Formula  Symmetry  Case  Functional  Remark  Mean electron mass [m_e]
AuInGeSe₂S₂  C2  -  mTASK  -  0.22
Al₄SnGeTe₂  I-4  uniaxially strained by +1.2% along [110]  HSE06  -  0.20
carbon disulfide  P4₂/mnm  +2.25% biaxial strain parallel to (001), zero out-of-plane strain  LDA  -  0.88
C₅H₁₂Cl₂N₂Pd  P2₁2₁2₁  pressurized to 1.5 GPa  r²SCAN  doubtful  4.69
MgCd₃Zn₂Se₆  Cm  -  PBEsol+D3(BJ)  -  0.09
Mg2HfTiN4  P-1  P-1 order  PBEsol  doubtful: the cells may differ in a second way, such as a distortion that only some of them made, so their differences needn't come from the stated change  0.40
SrPbO2  P-3m1  -  MGGAC  -  0.46
gallium(II) sulfide  R-3m  -  r²SCAN  doubtful  0.54
YGaBr₆  Fm-3m  -  PBEsol  -  0.24
BSb  P42/mnm  -  PBEsol  -  0.36
C5FeO5  C2/c  +1% biaxial strain in the (001) plane  r2SCAN+rVV10  -  3.71
LiScTi2O6  R3  -  PBEsol  -  1.63
Be₂STe  I-42d  -  PBEsol  doubtful  0.34
C₇H₇NO₂S₄  P2₁/c  -  PBEsol+D3(BJ)  doubtful  3.65
Hf₂SnGeO₈  Pmmn  -  r²SCAN  -  0.42
Ge₂H₂Cl₄  P2₁/c  -  rVV10  -  1.84
Ga2S2Te  I41md  -  TASK  doubtful: the cell may not be fully relaxed  0.51
sulfur  P3₂21  pressurized to 1.5 GPa  OFR2  -  0.68
SrZnO2  R-3m  -1% biaxial strain in the (10-10) plane  vdW-DF2  -  0.49
Sr₂TeSe₂  I4/mmm  -  HSE06  -  0.31
C₃₁H₁₉N₃  Cc  -1.5% biaxial strain parallel to (001), zero out-of-plane strain  rVV10  -  5.79
CsKTeSe  P3m1  -  vdW-DF-cx  -  0.31
NiZnC6N6  Fm-3m  -  r²SCAN  -  3.16
Al4SeS3  P1  on the lattice of Ga4SeS3  r2SCAN+D3(BJ)  doubtful  0.44